First-principles data

Q: What does r²SCAN with a full core hole give for the mean spectrum of 8 random O atoms in amorphous In-Ga-Zn oxide (In:Ga:Zn = 5:1:3) (defect-free, quenched sample 1, 1 eV broadening, energy scale calibrated to ZnO's measured peak) (remark: not checked against measurements; a learned potential made the glass)?
A: The σ<sub>peak</sub> (O K-edge absorption, 1st of 2 peaks) is 0.97 Mb and the O K-edge XAS peak cross-section (peak 2 of 2) is 0.73 Mb.

Q: What does transition-state theory on HSE06-D3(BJ)//r²SCAN+rVV10 give for the reaction Si-H* + TiI4 → Si-TiI3* + HI on 2×1-reconstructed Si(100) with both atoms of each dimer terminated by one H apiece (1.18 nm² periodic slab, gas held at 10 Pa) (remark: r2SCAN+rVV10 missed its lab check on sticking probabilities; with estimated vibrations)?
A: The common logarithm of the net per-site reaction rate in s⁻¹ at 150 °C, competition from other reactions ignored is -9.0, the common logarithm of the net per-site reaction rate in s⁻¹ at 250 °C, competition from other reactions ignored is -7.6, the common logarithm of the net per-site reaction rate in s⁻¹ at 350 °C, competition from other reactions ignored is -6.6 and the common logarithm of the net per-site reaction rate in s⁻¹ at 450 °C, competition from other reactions ignored is -5.8.